Calculated properties

TiNiPdZn [I-4m2]; DFT (r2SCAN); reflectance at 450 nm 54 %; reflectance at 550 nm 57 %; reflectance at 633 nm 54 %; reflectance at 650 nm 54 %
Mg2NiSi (magnesium nickel silicide) [P63/mmc]; DFT (r2SCAN); magnitude of the Ni quadrupole coupling constant 18.5 MHz; position of the highest-frequency peak in the nickel NQR spectrum 9.24 MHz; EFG tensor eigenvalue Vzz for Si 6.44 ×10²¹ V/m²; EFG asymmetry (Si) 0.00
intermetallic DyPtBi [F-43m]; DFT (r2SCAN) (remark: 4f levels left out); calculated E_gap 0.0 eV
Ra3Pa2O7 [I4/mmm]; DFT (r2SCAN); net magnetic moment μ 0.0 μ_B/atom
K2 P2 S6 [Immm]; r2SCAN+rVV10; K/μ 2.35; compressional wave velocity 3.44 km/s; shear wave velocity 1.79 km/s; average sound speed v_avg 2.01 km/s; Debye characteristic temperature 204 K; κ_min 0.46 W/m·K
intermetallic Sc5TiIn6 [Immm]; DFT (r2SCAN); enthalpy of formation -0.5 eV per atom
intermetallic Ta2Ni3Pt2 [C2/m]; DFT (r2SCAN); DOS at EF 0.45 per eV per atom
C2 Hf4 P1 Zn1 [P-6m2]; DFT (r2SCAN); ⟨q_Bader⟩(Hf) 1.78 e; ⟨q_Bader⟩(Zn) -1.10 e; ⟨q_Bader⟩(C) -2.22 e; ⟨q_Bader⟩(P) -1.59 e